Computed values

Within RPBE//rev-vdW-DF2, the reaction Ta((CH3)3CN)(HN(CH3)2)(N(CH3)2)2(NH)* → Ta((CH3)3CN)(N(CH3)2)2(NH)* + HN(CH3)2* on N-terminated ε-TaN(10-11) (remark: only an estimate, as no saddle converged) is found to have an activation barrier from the adsorbed reactant of 0.51 eV.
Within RPBE//rev-vdW-DF2, the reaction CH3CH2CH* → CH3CH2C* + H* on Si-terminated HfSi(210) (axes b < c < a) is found to have an activation barrier from the adsorbed reactant of 1.10 eV.
the surface reaction Mo(C₆H₆)₂(ad) → Mo(C₆H₆)(ad) + C₆H₆(ad) on Si-terminated MoSi₂(101̄1) (hexagonal phase) was studied in rev-vdW-DF2 (remark: this method missed its lab check; DFT didn't follow the whole path), where its activation barrier from the adsorbed reactant equals 1.00 eV and its energy of the transition state relative to the gas-phase reactant equals -0.21 eV.
Within r2SCAN+rVV10//rev-vdW-DF2, CH₃CH(CH₃)OH(ads) → CH₃C(CH₃)OH(ads) + H(ads) on Me-amd-precovered (2.5 nm⁻²) Ir(111) (1.61 nm² cell, Me-amd: N,N'-dimethylacetamidinate) (remark: the same calculation in rev-vdW-DF2 missed its lab check on clean surfaces' barriers) is found to have an activation barrier from the adsorbed reactant of 0.90 eV.
Within r2SCAN+rVV10//rev-vdW-DF2, the surface reaction SiCl₃OCH(CH₃)₂* → CH₃CH(CH₃)O* + SiCl₃* on C54 TiSi₂(131) (Si/Ti termination, a < b < c setting) (remark: the same calculation in rev-vdW-DF2 missed its lab check; the path may rise further; a lower path, on which other bonds change too, may exist; only an estimate, as no saddle converged; further bonds break past the saddle) is found to have an activation barrier from the adsorbed reactant of 0.95 eV and an energy of the transition state relative to the gas-phase reactant of -0.32 eV.
the reaction Al(Me-amd)(C2H5)2* → Al(Me-amd)(C2H5)* + C2H5* on Al-terminated NiAl(100) (Me-amd: N,N'-dimethylacetamidinate) was studied in optB88-vdW//rev-vdW-DF2 (remark: the same calculation in rev-vdW-DF2 missed its lab check; a bond is so stretched that an adsorbate may be little more than its pieces), where its activation barrier from the adsorbed reactant equals 0.53 eV.
TiF₄* dissociation to TiF₃* + F* on the (110) face of Al-terminated Al₃Ti carrying 3.6 CH₃CH(CH₂)CH₃ per nm² (in-plane cell area 1.4 nm²) was studied in optB88-vdW//rev-vdW-DF2 (remark: the same calculation in rev-vdW-DF2 missed its lab check on clean surfaces' barriers; the saddle has no imaginary mode on a rigid slab; the layer rearranges into a higher form than its reference, and a lower one may exist), where its activation barrier from the adsorbed reactant equals 0.83 eV, its energy of the transition state relative to the gas-phase reactant equals -0.81 eV and its energy of the transition state less that on the clean surface, both relative to the gas equals 0.64 eV.
Within RPBE//rev-vdW-DF2, the reaction CoCp(CO)* → Co(CO)* + (Cp)* on Co/Si-terminated CoSi2(110) (remark: the path may rise further; only an estimate, as no saddle converged) is found to have an activation barrier from the adsorbed reactant of 1.64 eV.